DFT results

DFT-PBEsol run on H/Si(100)-(2×1) at 1 ML coverage (one H on each dimerized Si), band of the Si-H stretch of SiH bonded to three Si (2 modes per cell) at the reacting site after the step Si-H* + CoCp2 → Si-C5H5* + CoH(C5H5), supercell cross-section 1.2 nm² (remark: the product may have lower forms) finished: mean bond distance of the stretching bonds = 1.503 angstrom
RPBE//r²SCAN+rVV10 run on clean GaP(110) surface, etch step (*P)2(*PBr)GaBr → the surface without it + GaBr(g) (GaBr leaving; once the site has reacted with 1 Br2), 1.25 nm^2 surface supercell (remark: not checked against measurements; a spin crossing wasn't calculated; a structure isn't fully relaxed; it's only for a move to another site; its electronic state is in doubt; the saddle may be that of another motion) finished: activation barrier = 2.46 eV, energy barrier of the back reaction from the adsorbed products = 1.29 eV